Calculated properties

compound, symmetry, case, theory, remark, result
a-InGaZnO (In:Ga:Zn = 1:4:1), -, "O atom (of a hydroxyl; neighbours Ga at 1.90 Å (which has 5 O), Ga at 2.00 Å (6 O); H at 0.963 Å; 0.96 Å from the defect) at interstitial H (charge -1; as a hydroxyl; nearest metals Ga at 2.4 Å, Ga at 2.4 Å, Ga at 2.5 Å, In at 2.7 Å and In at 2.9 Å)", LAK ΔSCF on r2SCAN geometries, "a learned potential made the glass; metals trap two of the electrons, and in HSE06 such forms are almost never as stable as charge +1; includes a lasting rearrangement of the glass; without the cell's charged background, about 0.2 eV higher per unit of positive charge", "O 1s chemical shift in binding energy, referenced to the average of all O sites in the defect-free film 1.26 eV"
"SiMe3(NMe2) adsorbed on θ-TaN(0001), with a full layer of NH in the places of the next N", -, 1.12 intact molecules per nm², r2SCAN+rVV10, an idealized termination, "q_ads (Bader, net) 0.00 e; Φ(with adsorbate) − Φ(without adsorbate) -0.13 eV"
gas-phase dissociation GaH2(NHMe)⁺ → GaH(NHMe)⁺ + H, -, -, ωB97M-V//ωB97X-D3(BJ), not checked against measurements, ΔE of dissociation at 0 K 1.73 eV
V_O with 2 added H near the a-HfO2/a-InGaZn4O7 interface, -, at a depth of 0.6 Å in amorphous InGaZn4O7 from interface 1, HSE06, one site in one model; a nearby site is lower; a lower state of another sort isn't counted; includes a wider rearrangement of the stack; a lower structure may be missing; not checked against measurements, "energy released on binding 2 free H atoms at constant charge +2 5.18 eV; binding energy of 2 H relative to free atoms (positive = bound), with the Fermi level at the conduction band minimum of amorphous InGaZn4O7 5.18 eV"
a-InGaZnO (In:Ga:Zn = 10:1:1), -, "In atom (bonded to 5 O at 2.12 to 2.19 Å), pristine, quenched model 3", r²SCAN, "such values missed their lab check, which had only other elements; a learned potential made the glass", C_Q(¹¹⁵In) 166 MHz; η (EFG) 0.75
Si2N2O, Cmc21, "vacancy of O, net spin 1 μB at charge -1 and 0 μB at charge -2", r²SCAN, "a lower electronic state was found; such barriers missed their lab check, and real ones can be far lower", "height of the crossing point above the initial-state minimum in the configuration coordinate diagram, electron capture at q = -1 0.33 eV; E_b (Marcus), electron capture, q = -1 0.31 eV"
gas-phase reaction GaFCl2 → GaFCl + Cl, -, -, a collision-limit estimate on PBE0-D3(BJ), not checked against measurements, upper limit of log10 k∞ (k∞ in s⁻¹) at 200 °C -26.5; upper limit of log10 k∞ (k∞ in s⁻¹) at 300 °C -18.9; upper limit of log10 k∞ (k∞ in s⁻¹) at 400 °C -13.6
nitrogen substituting for oxygen in amorphous indium gallium zinc oxide (In:Ga:Zn = 4:2:3), -, "charge 0, with N bonded to Zn at 1.86 Å, Ga at 1.89 Å, In at 2.17 Å", r²SCAN, a learned potential made the glass, net atomic charge of that N from Bader analysis -1.17 e